DFT results

hexagonal RbCdAs in #187
functional: HSE06 with spin-orbit coupling
minimum direct gap minus fundamental gap from HSE06 with spin-orbit coupling: 0.12 eV
decrease in the HSE06 bandgap on including SOC: 0.11 eV

orthorhombic Rb2BeF4 in #62
functional: DFT (r2SCAN)
optical dielectric constant calculated with r2SCAN: 2.00

NiAs-type BaO in P63/mmc
functional: mBJ
calculated difference between the lowest direct gap and the fundamental band gap in mBJ: 0.05 eV

orthorhombic CsKTeI4 in #47
functional: DFT (r2SCAN)
theoretical density: 3.83 g/cm³
formation energy ΔEcp relative to the most competing phases: 52 meV per atom
atomisation energy per atom: 2.31 eV/atom